Computed values

When H2 adsorbed on a full inhibitor layer of 3-hexyne (bound by hexyne + H* → C6H11*; 2.8 per nm²) on w-CoO(0001) with a bridging OH density of 5.7 × 10¹⁴ cm⁻² (Co native oxide model) (1.40 nm² cell) is calculated with transition-state theory on rev-vdW-DF2//r2SCAN+rVV10 (remark: r2SCAN+rVV10 missed its lab check on layers' densities and losses; this method nearly closes the oxide's gap), the log10 of the molecular desorption rate constant in s⁻¹ at 150 °C is 11.5, the log10 of the molecular desorption rate constant in s⁻¹ at 250 °C is 11.4, the log10 of the molecular desorption rate constant in s⁻¹ at 350 °C is 11.3 and the log10 of the molecular desorption rate constant in s⁻¹ at 450 °C is 11.3.

When the reaction Hf(NMe2)4 → HfC8H24N4(H)* (in which the surface's O-H bond parts, with what it took from the surface in brackets; Hf(NMe2)4 = tetrakis(dimethylamido)hafnium) at a full inhibitor layer of p-toluidine (bound by toluidine + OH* → C7H8N* + H2O; 4.2 per nm²) on non-crystalline HfO2 with 6.7 surface OH groups per square nanometer (1.19 nm² cell, gas at 10 Pa) is calculated with transition-state theory on r2SCAN+rVV10 (remark: not checked against measurements; a higher saddle may lie on the way; one patch of a glass that a learned potential made; with estimated vibrations), the Arrhenius parameter Ea for the rate constant from the adsorbed state at 250 °C is 3.13 eV, the log10 of the pre-exponential factor for the reaction from the adsorbed state in s⁻¹ at 250 °C is 9.9, the decadic logarithm of the rate coefficient in s⁻¹ for reaction out of the adsorbed state at 250 °C is -20.2 and the log10 of the gross forward rate per site in s⁻¹ at 250 °C, not corrected for the reverse reaction is -29.9.

We ran transition-state theory on r2SCAN+rVV10 on the reaction [C4H9S]* + CoCp(CO)2 → [C4H9S]Co(C5H5)(CO)* + CO (CoCp(CO)2 = dicarbonyl(cyclopentadienyl)cobalt) at a full inhibitor layer of butanethiol (bound by BuSH → C4H9S* + ½ H2; 6.1 per nm²), less one molecule per cell, on bare Cu(111) (1.48 nm² cell, gas at 10 Pa) (remark: not checked against measurements; the top may be a constrained point on the way into the layer; with estimated vibrations) and found that its log10 of the net rate per site in s⁻¹ at 150 °C, ignoring competing reactions is -18.7, its log10 of the net rate per site in s⁻¹ at 250 °C, ignoring competing reactions is -15.3 and its log10 of the net rate per site in s⁻¹ at 350 °C, ignoring competing reactions is -12.9.

We ran HSE06-D3(BJ)//r2SCAN+rVV10 on the reaction O-H* + Ru(EtCp)2 → O-Ru(EtCp)* + EtCpH (Ru(EtCp)2 = bis(ethylcyclopentadienyl)ruthenium) at a full inhibitor layer of pyridine (bound by pyridine → C5H4N* + H*; 2.0 per nm²) on amorphous MoO3 with 4.1 OH per nm² (a model of molybdenum's native oxide) (1.46 nm² cell) (remark: not checked against measurements; a structure isn't fully relaxed; one patch of a glass that a learned potential made) and found that its adsorbed-product state energy with respect to the isolated reactants is 1.03 eV and its energy of the separated products relative to the separated reactants is 1.65 eV.

When the reaction [C6H13S]* + MoCl5 → Cl* + [C6H13S]MoCl4* at a full inhibitor layer of hexanethiol (bound by HexSH → C6H13S* + ½ H2; 5.9 per nm²), less one molecule per cell, on bare Mo(110) (1.54 nm² cell) is calculated with optB88-vdW//r2SCAN+rVV10 (remark: not checked against measurements; the reference layer relaxed to a lower form; the top may be a constrained point on the way into the layer), the ETS − E(separated reactants) is -0.64 eV.

We ran r2SCAN+rVV10 on the reaction GaCl3 → GaCl2* + Cl* at a full inhibitor layer of aniline (bound by aniline + OH* → C6H6N* + H2O; 4.5 per nm²), less one molecule per cell, on non-crystalline Al2O3 with 7.2 surface OH groups per square nanometer (1.11 nm² cell) (remark: not checked against measurements; one patch of a glass that a learned potential made; the slab has a lower form; the top may be a constrained point on the way into the layer) and found that its ETS − E(separated reactants) is -0.96 eV and its change in transition-state energy on inhibition, inhibited minus uninhibited, most favourable site on each surface is 0.86 eV.

We ran transition-state theory on rev-vdW-DF2//r2SCAN+rVV10 on the reaction AlH3(NMe3) → AlH3* + NMe3* (AlH3(NMe3) = trihydrido(trimethylamine)aluminium) at a full inhibitor layer of butanethiol (bound by BuSH → C4H9S* + ½ H2; 5.6 per nm²) on pristine (100) surface of TiN (1.78 nm² cell, gas at 10 Pa) (remark: not checked against measurements; from a constrained structure, not a true saddle; the final products' energy is unknown; the inhibitors move aside, over an unknown barrier; the reference layer relaxed to a lower form; with estimated vibrations) and found that its log10 of the net rate per site in s⁻¹ at 150 °C, ignoring competing reactions is -54.9, its log10 of the net rate per site in s⁻¹ at 250 °C, ignoring competing reactions is -44.4 and its log10 of the net rate per site in s⁻¹ at 350 °C, ignoring competing reactions is -37.2.

When tetraisopropoxohafnium adsorbed on a full inhibitor layer of aniline (bound by aniline → C6H6N* + ½ H2; 2.7 per nm²) on bare tungsten(110) (1.48 nm² cell) is calculated with r2SCAN+rVV10 (remark: not checked against measurements), the molecular ΔE_ads (negative for binding) is -1.38 eV.

When MoCl5 adsorbed on a full inhibitor layer of trimethoxy(propyl)silane (bound by Si(nPr)(OMe)3 + H* → SiC5H13O2* + CH4O; 2.0 per nm²) on native oxide of tungsten, modeled as amorphous WO3 with 4.1 OH per nm² (1.46 nm² cell) is calculated with r2SCAN+rVV10 (remark: not checked against measurements; one patch of a glass that a learned potential made), the molecular ΔE_ads (negative for binding) is -0.55 eV.

We ran rev-vdW-DF2//r2SCAN+rVV10 on the reaction O-H* + Ru(EtCp)(dmpd) → O-Ru(EtCp)* + Hdmpd (Ru(EtCp)(dmpd) = (2,4-dimethylpentadienyl)(ethylcyclopentadienyl)ruthenium) at a full inhibitor layer of acetic acid (bound by AcOH + OH* → C2H3O2* + H2O; 0.7 per nm²) on methylated amorphous SiO2 (a model of SiOCH), with 2.8 Si-CH3 and 1.4 OH per nm² (1.45 nm² cell) (remark: not checked against measurements; one patch of a glass that a learned potential made; the slab may have a lower form; the top may be a constrained point on the way into the layer) and found that its change in transition-state energy on inhibition, inhibited minus uninhibited, most favourable site on each surface is 0.47 eV.

We ran transition-state theory on optB88-vdW//r2SCAN+rVV10 on the reaction Ru(EtCp)(dmpd) → C14H19Ru* + H* (by C-H scission, with the H going to the surface's N; Ru(EtCp)(dmpd) = (2,4-dimethylpentadienyl)(ethylcyclopentadienyl)ruthenium) on uncovered cubic TaN(100) in a distorted form (1.54 nm² cell, gas at 10 Pa) (remark: r2SCAN+rVV10 missed its lab check on sticking probabilities; a higher saddle may lie on the way; a structure isn't fully relaxed; crowded by its periodic images; its electronic state is in doubt; the adsorbed molecule has a nearly broken bond; the ideal slab's distortion is peculiar to this cell; with estimated vibrations) and found that its decadic logarithm of the rate coefficient in s⁻¹ for reaction out of the adsorbed state at 250 °C is -3.5.

We ran transition-state theory on optB88-vdW//r2SCAN+rVV10 (no better than guessing on published processes) on the initial uptake of (2,4-dimethylpentadienyl)(ethylcyclopentadienyl)ruthenium with no inhibitor on bare Co(0001) as against amorphous SiO2 with 4.1 × 10¹⁴ OH/cm² (precursor at 10 Pa) (remark: r2SCAN+rVV10 missed its lab check on sticking probabilities; first steps on ideal surfaces, not a film's selectivity; one patch of a glass that a learned potential made; the slab has a lower form; this approach missed its lab check on selectivity; uptake on SiO2 is rough) and found that its log10 of the Co(0001)/SiO2 uptake rate ratio at 250 °C is 4.3 and its log10 of the Co(0001)/SiO2 uptake rate ratio at 350 °C is 3.2.

When bis(cyclopentadienyl)dimethylhafnium adsorbed on a full inhibitor layer of (dimethylamino)trimethylsilane (bound by SiMe3(NMe2) → SiC5H14N* + ½ H2; 1.9 per nm²) on bare ruthenium(0001) (1.57 nm² cell) is calculated with r2SCAN+rVV10, the shortest intermolecular H···H contact (molecule to inhibitor) is 2.20 Å, the vertical distance of the precursor's Hf above the undisturbed layer's highest heavy atom is 2.7 Å and the adsorbate net charge from Bader analysis is 0.00 e.

When the reaction Hf(NMe2)4 → C8H23HfN4* + H* (by C-H scission; Hf(NMe2)4 = tetrakis(dimethylamido)hafnium) at a full inhibitor layer of bis(dimethylamino)dimethylsilane (bound by SiMe2(NMe2)2 + H* → SiC4H12N* + C2H7N; 1.9 per nm²) on model Ru native oxide: disordered RuO2 overlayer on Ru(0001), 3.8 OH per nm² (1.57 nm² cell) is calculated with r2SCAN+rVV10 (remark: one patch of a glass that a learned potential made), the TS bond length of the reacting H–O pair is 1.40 Å, the TS bond length of the reacting C–H pair is 1.28 Å and the TS bond length of the reacting C–Ru pair is 3.85 Å.

We ran transition-state theory on rev-vdW-DF2//r2SCAN+rVV10 on the reaction [C2H5O]* + Hf(NMe2)4 → NMe2* + [C2H5O]Hf(NMe2)3 (Hf(NMe2)4 = tetrakis(dimethylamido)hafnium) at a full inhibitor layer of ethanol (bound by EtOH → C2H5O* + H*; 5.1 per nm²), less one molecule per cell, on bare (001) face of TiSi2 in the C54 structure (Strukturbericht notation) (1.57 nm² cell, gas at 10 Pa) (remark: not checked against measurements; a lower path may exist; from a constrained structure, not a true saddle; other bonds change too; the slab has a lower form; with estimated vibrations) and found that its log10 of the net rate per site in s⁻¹ at 150 °C, ignoring competing reactions is -21.8, its log10 of the net rate per site in s⁻¹ at 250 °C, ignoring competing reactions is -19.0 and its log10 of the net rate per site in s⁻¹ at 350 °C, ignoring competing reactions is -17.1.

When the reaction MoCl5 → MoCl4* + Cl* at a full inhibitor layer of butylphosphonic acid (bound by BuPO3H2 → PC4H10O3* + ½ H2; 4.8 per nm²) on bare platinum(111) (1.67 nm² cell, gas at 10 Pa) is calculated with transition-state theory on r2SCAN+rVV10 (remark: not checked against measurements; from a constrained structure, not a true saddle; the final products' energy is unknown; the inhibitors move aside, over an unknown barrier; the top may be a constrained point on the way into the layer; with estimated vibrations), the log10 of the net rate per site in s⁻¹ at 250 °C, ignoring competing reactions is -14.3, the log10 of the net rate per site in s⁻¹ at 400 °C, ignoring competing reactions is -11.3 and the log10 of the net rate per site in s⁻¹ at 550 °C, ignoring competing reactions is -9.4.

We ran transition-state theory on optB88-vdW//r2SCAN+rVV10 on H2 adsorbed on Cu2O(100) with 5.6 bridging OH per nm² (a model of copper's native oxide), carrying the product of Ru(cymene)(chd) → C16H21Ru* + H* (by C-H scission, and then H2O leaves to the gas, taking the surface's OH with it) (1.43 nm² cell, gas at 10 Pa) (remark: not checked against measurements; the precursor's own reaction is doubtful) and found that its log10 of the equilibrium site occupancy (fraction of sites) by the intact molecule at 250 °C, neglecting reactions is -8.0.

We ran optB88-vdW//r2SCAN+rVV10 on the reaction [C6H5N]H* + Ru(EtCp)2 → [C6H5N]Ru(EtCp)* + EtCpH (Ru(EtCp)2 = bis(ethylcyclopentadienyl)ruthenium) at a full inhibitor layer of aniline (bound by aniline + OH* → C6H6N* + H2O; 4.3 per nm²) on non-crystalline InGaZnO4 with 6.9 surface OH groups per square nanometer (1.16 nm² cell) (remark: not checked against measurements; from a constrained structure, not a true saddle; its electronic state is in doubt; one patch of a glass that a learned potential made; the slab has a lower form) and found that its ETS − E(separated reactants) is 5.13 eV and its activation energy Ea referenced to the adsorbed state is 6.15 eV.